- HfZrO4 in Pc, Al on Zr's site next to Y on Zr's site, polar orthorhombic phase, Hf and Zr in alternate (001) planes, charge -1, spin 1/2, about C1 symmetry, nucleus: Y with 8 O at 2.14 to 3.04 Å, part of the defect, 2.58 Å from the atom with the most spin: PBEsol on HSE06 geometries (remark: this charge is never the stable one) Voronoi spin population of the atom 0.001 electrons
- c-Si, defect pair of substitutional Sb and substitutional Au (Sb_Si–Au_Si), charge -1, spin 1/2, about Cs symmetry, nucleus: Si with 4 Si at 2.36 to 2.37 Å, 3.8 Å from the atom with the most spin, mean of 2 alike: r2SCAN on HSE06 geometries Voronoi spin population of the atom 0.039 electrons
- cubic InP in F-43m, defect pair of an In monovacancy and a P-on-In antisite defect (V_In–P_In), charge 0, spin 1/2, about Cs symmetry, nucleus: P with 3 In at 2.51 to 2.53 Å, 3.92 Å from the atom with the most spin, mean of 2 alike: r2SCAN on HSE06 geometries (remark: a lower, rearranged state exists) Voronoi spin population of the atom 0.029 electrons
- 4H-SiC in P63mc, F on C's site next to vanadium (V, which isn't a vacancy) on Si's site, 4H polytype, charge -1, spin 3/2, on the hexagonal site of Si and the quasi-cubic site of C, about Cs symmetry, nucleus: Si with 4 C at 1.84 to 1.91 Å, 3.17 Å from the atom with the most spin, mean of 2 alike: PBEsol on HSE06 geometries Voronoi spin population of the atom 0.016 electrons
- zincblende GaP, substitutional Hf impurity at the Ga site (Hf_Ga), charge -1, spin 1, about C3v symmetry, nucleus: Ga with 4 P at 2.34 to 2.37 Å, 3.88 Å from the atom with the most spin, mean of 3 alike: DFT-HSE06 Voronoi spin population of the atom 0.022 electrons, s-projected spin magnetization within the atom's PAW sphere 0.014 electrons, N_p↑ − N_p↓ in the atom's PAW sphere 0.008 electrons, d-orbital spin population in the atom's PAW sphere 0.001 electrons
- alpha-Al2O3 in R-3c, La on Al's site next to Zn on Al's site, charge 0, spin 1/2, about C1 symmetry, nucleus: Al with 6 O at 1.80 to 1.98 Å, 1.97 Å from the atom with the most spin: DD-PBE0 on HSE06 geometries Voronoi spin population of the atom -0.008 electrons
- monoclinic ZrO2 in P21/c, Se on O's site, charge -1, spin 1/2, on the O site with 3 Zr at a mean 2.09 Å, about C1 symmetry, nucleus: Se with 4 Zr at 2.48 to 2.96 Å and 3 O at 2.68 to 2.79 Å, part of the defect, 2.49 Å from the atom with the most spin: r2SCAN on HSE06 geometries Voronoi spin population of the atom 0.009 electrons
- cassiterite (SnO2), defect pair of a substitutional Ta impurity at the Sn site and a substitutional Al impurity at the Sn site (Ta_Sn–Al_Sn), charge +1, spin 1/2, about Cs symmetry, nucleus: Sn with 6 O at 2.03 to 2.25 Å, 2.25 Å from the atom with the most spin: r2SCAN on HSE06 geometries Voronoi spin population of the atom -0.007 electrons
- wurtzite GaN in P63mc, Mn on Ga's site next to interstitial Li, charge +1, spin 2, about C1 symmetry, nucleus: Ga with 4 N at 1.93 to 1.96 Å, 3.01 Å from the atom with the most spin: DFT-HSE06 Voronoi spin population of the atom 0.008 electrons, s-projected spin magnetization within the atom's PAW sphere 0.003 electrons, N_p↑ − N_p↓ in the atom's PAW sphere 0.004 electrons, d-orbital spin population in the atom's PAW sphere 0.002 electrons
- cubic Y2O3, defect pair of interstitial O and interstitial O (O_i–O_i), charge -1, spin 1/2, about C1 symmetry, nucleus: Y with 7 O at 2.23 to 2.37 Å, 2.26 Å from the atom with the most spin: DD-PBE0 on HSE06 geometries (remark: this charge is never the stable one) Voronoi spin population of the atom -0.009 electrons
- wurtzite ZnO in P63mc, Cu on Zn's site next to N on O's site, charge -1, spin 1/2, about C3v symmetry, nucleus: Cu with 1 N at 1.87 Å and 3 O at 2.04 Å, part of the defect and with the most spin: DD-PBE0 on HSE06 geometries Voronoi spin population of the atom 0.683 electrons
- ZB GaAs, defect pair of a Ga monovacancy and a substitutional Te impurity at the As site (V_Ga–Te_As), charge 0, spin 1, about C3v symmetry, nucleus: Ga with 4 As at 2.45 to 2.48 Å, 2.46 Å from the atom with the most spin, mean of 6 alike: r2SCAN on HSE06 geometries (remark: the ground state is unsure; probably depends on the cell's size) Voronoi spin population of the atom 0.021 electrons